HSE06 run on A15 iron finished: density of states within about 0.2 eV of the Fermi level = 0.367 states/eV per atom, spin polarisation near the Fermi level = -36.14 %, largest spin moment on one atom = 3.164 μB; vs observed: Fe (γ (fcc)): ordered moment = 0.7 μB (for Fe, precipitates in fcc copper, 1.5-4.6 K, neutron diffraction)
r2SCAN run on Hf3TaN3 (R3m) finished: density = 13.92 g/cm³, mean distance to the nearest neighbour = 2.218 Å, lattice constant a = 3.171 Å, lattice constant c = 31.16 Å, mean distance from the Ta site to its 6 nearest neighbours = 2.195 Å